Calculations on a surface Pt atom (bonded to 9 Pt, and to Mo of the adsorbate; 0.2 Å above the adsorbate-free surface's top heavy atom) beside the adsorbed product of the step MoF6 → MoF5* + F* on uncovered (111) face of platinum (surface coverage 0.94 nm⁻²) with r2SCAN+rVV10 (remark: the program warned about the relaxation's electronic state; the product may have lower forms) yield a shortest Pt–Pt bond length of 2.78 Å, a Pt-Pt bond length (max) of 2.92 Å and a Pt–Mo bond length to the adsorbate of 2.46 Å.